Compound; Space group; Method; C11 [GPa]; C12 [GPa]; C13 [GPa]; C22 [GPa]; C23 [GPa]; C33 [GPa]
orthorhombic Cu7Ag; Pmmm; r²SCAN; 225; 143; 96.5; 168; 142; 201